| Formula | Symmetry | Case | Method | Remark | Result |
|---|---|---|---|---|---|
| trigonal Ta3Nb2CrC6 (tantalum niobium chromium carbide) | P3m1, #156 | - | rSCAN | - | density of states within about 0.4 eV of the Fermi energy 0.307 states/eV per atom; spin polarization around the Fermi energy -1.92 %; largest on-site spin moment 2.475 Bohr magnetons |
| rhombohedral Sc8AsP3Te4 | R-3m, #166 | on the lattice of Sc8AsP3Se4 | HISS | - | density of states within about 0.4 eV of the Fermi energy 0.293 states/eV per atom |
| PuAl2 | Cmmm | - | MS1 | doubtful: the average over energy may be far from the value at the Fermi level itself, and can even change the other way | density of states within about 0.4 eV of the Fermi energy 1.779 states/eV per atom |
| TiMo2 | P63/mmc | on the lattice of TiCr2 | rMS-RPBEl | - | density of states within about 0.4 eV of the Fermi energy 0.680 states/eV per atom |
| Mo4ZrSTe9 | Cm | - | HSE06 hybrid DFT | - | density of states within about 0.4 eV of the Fermi energy 0.211 states/eV per atom |
| orthorhombic Sc6AsS4 | Cmcm, #63 | - | HSE06 hybrid DFT | - | density of states within about 0.4 eV of the Fermi energy 0.452 states/eV per atom |
| hexagonal Hf3GaC2 (hafnium gallium carbide) | P63/mmc, #194 | - | r2SCAN meta-GGA | - | density of states within about 0.4 eV of the Fermi energy 0.218 states/eV per atom |
| C4H6Te4 | P21/c | - | mTASK | - | density of states within about 0.4 eV of the Fermi energy 0.099 states/eV per atom |
| rhombohedral Mg-Zr-Pt-Zn compound MgZr2Pt4Zn | R-3m, #166 | R-3m order with 100% unlike pairs | HSE06 hybrid DFT | - | density of states within about 0.4 eV of the Fermi energy 0.430 states/eV per atom |
| orthorhombic CaVS3 (calcium vanadium sulfide) | Pnma, #62 | - | r2SCAN meta-GGA | - | density of states within about 0.4 eV of the Fermi energy 0.454 states/eV per atom; spin polarization around the Fermi energy 95.98 %; largest on-site spin moment 1.333 Bohr magnetons |
| tetragonal Hf-Ti-Ni-Zn compound Hf3Ti3Ni4Zn2 | I4mm, #107 | I4mm order with 78% unlike pairs | DFT (PBEsol) | - | density of states within about 0.4 eV of the Fermi energy 1.139 states/eV per atom; relative energy vs. the I4/mmm ordering with 100% heteroatomic pairs 2.637 meV atom⁻¹ |
| CrPd12Sn3 | P4/mmm | - | r2SCAN meta-GGA | - | density of states within about 0.4 eV of the Fermi energy 0.610 states/eV per atom; spin polarization around the Fermi energy 31.92 %; largest on-site spin moment 3.375 Bohr magnetons |